Nb4Mn5Al (P4/mmm), (110) surface, 8.6 Å film
functional: HSE
remark: doubtful: it includes the strain energy of another functional's geometry
surface energy: 1.26 J/m2

Ta3Mo2Fe (P4/mmm, No. 123), (101) surface plane, 9.0 Å thick
functional: r²SCAN
surface energy: 3.18 J/m2

Pd7Al3 (C2/m), (110) surface, 15.4 Å film
functional: vdW-DF3-opt1
remark: doubtful: it includes the strain energy of another functional's geometry
surface energy: 1.96 J/m2

TiVSn (I4/mmm, No. 139), (001) surface plane, 7.1 Å thick
functional: r²SCAN
surface energy: 0.91 J/m2

Au3Ag5 (I-4m2, No. 119), (100) surface plane, 10.2 Å thick
functional: HSE
remark: doubtful: it includes the strain energy of another functional's geometry
surface energy: 0.88 J/m2

GdAuSn (P63mc, No. 186), (10-10) surface plane, 4.0 Å thick
functional: r²SCAN
surface energy: 1.21 J/m2

BaCuTeO6 (P312), (11-20) surface, 5.1 Å film
functional: SevenNet-0 (machine-learned potential)
surface energy: 0.60 J/m2

BaCaNi4Ge2 (P-6m2, No. 187), (11-20) surface plane, 4.1 Å thick
functional: r2SCAN+rVV10
remark: doubtful: it includes the strain energy of another functional's geometry
surface energy: 1.32 J/m2

wolframite-type ScNbO4, (110) surface plane, 7.3 Å thick
functional: GAM
remark: doubtful: it includes the strain energy of another functional's geometry
surface energy: 1.17 J/m2

Ti6MoCu (I4/mmm, No. 139), (100) surface plane, 8.6 Å thick
functional: SOGGA
remark: doubtful: it includes the strain energy of another functional's geometry
surface energy: 2.05 J/m2

Hf5CN4 (C2/m, No. 12), (100) surface plane, 9.2 Å thick
functional: HSE
remark: doubtful: it includes the strain energy of another functional's geometry
surface energy: 2.58 J/m2

Sc3CoCu2 (Cmmm, No. 65), (010) surface plane, 20.2 Å thick
functional: HSE12s
remark: doubtful: it includes the strain energy of another functional's geometry
surface energy: 1.28 J/m2

KNaTl2O2 (Cm, No. 8), (010) surface plane, 5.3 Å thick
functional: GGA-PBEsol
surface energy: 0.40 J/m2

TiIrZn2 (F-43m, No. 216), (110) surface plane, 10.8 Å thick
functional: r²SCAN
remark: doubtful: the cell's symmetry or starting geometry may have kept it from a lower structure
surface energy: 1.70 J/m2

YScGa (P4/nmm, No. 129), (100) surface plane, 6.4 Å thick
functional: HSE
remark: doubtful: it includes the strain energy of another functional's geometry
surface energy: 1.27 J/m2

Y2Ag2Sn (P4/mbm), (100) surface, 7.6 Å film
functional: HSE
remark: doubtful: it includes the strain energy of another functional's geometry
surface energy: 1.01 J/m2

V2MoO6 (P42/mnm), (001) surface, 4.1 Å film
functional: MACE-MPA-0 (machine-learned potential)
surface energy: 1.28 J/m2

ScNiSn (F-43m, No. 216), (110) surface plane, 4.3 Å thick
functional: vdW-DF-cx
remark: doubtful: it includes the strain energy of another functional's geometry
surface energy: 1.54 J/m2

InSnBr3 (R3c), (11-20) surface, 4.0 Å film
functional: r²SCAN
remark: doubtful: it includes the strain energy of another functional's geometry
surface energy: 0.09 J/m2

MgZrPdZn (F-43m, No. 216), (110) surface plane, 18.3 Å thick
functional: HISS
remark: doubtful: it includes the strain energy of another functional's geometry
surface energy: 1.52 J/m2

V2MoCr (Fm-3m, No. 225), (110) surface plane, 6.3 Å thick
functional: LDA
remark: doubtful: it includes the strain energy of another functional's geometry
surface energy: 3.30 J/m2

Ca2PtP (Amm2, No. 38), (010) surface plane, 6.4 Å thick
functional: r2SCAN+SOC
remark: doubtful: it includes the strain energy of another functional's geometry
surface energy: 0.96 J/m2

WGeAs (C2/m, No. 12), (100) surface plane, 12.0 Å thick
functional: GGA-PBEsol
surface energy: 1.74 J/m2

HfZr3NbN5 (Imm2, No. 44), (010) surface plane, 4.5 Å thick
functional: GGA-PBEsol
surface energy: 1.61 J/m2

Zn2SiO4 (I-42m, No. 121), (101) surface plane, 4.0 Å thick
functional: r²SCAN
surface energy: 0.83 J/m2

Ti3Zn2Ga (P4/mmm, No. 123), (110) surface plane, 7.9 Å thick
functional: r2SCAN+SOC
surface energy: 1.79 J/m2

Hf2ZrNi (P4/mmm, No. 123), (110) surface plane, 6.7 Å thick
functional: LDA
remark: doubtful: it includes the strain energy of another functional's geometry
surface energy: 1.95 J/m2

InI2 (Pnna, No. 52), (001) surface plane, 16.6 Å thick
functional: r2SCAN+SOC
remark: doubtful: it includes the strain energy of another functional's geometry
surface energy: 0.04 J/m2

Rh5Co (P-3m1, No. 164), (10-10) surface plane, 9.2 Å thick
functional: AM05
remark: doubtful: it includes the strain energy of another functional's geometry
surface energy: 2.83 J/m2

La2NiCuO6 (R-3, No. 148), (11-20) surface plane, 8.2 Å thick
functional: r²SCAN
surface energy: 1.21 J/m2

Co5Te6 (R-3, No. 148), (10-11) surface plane, 5.4 Å thick
functional: r²SCAN
surface energy: 0.51 J/m2

CaZr4Zn5 (P4/mmm, No. 123), (110) surface plane, 9.5 Å thick
functional: PET-OMAD-S (machine-learned potential)
surface energy: 1.42 J/m2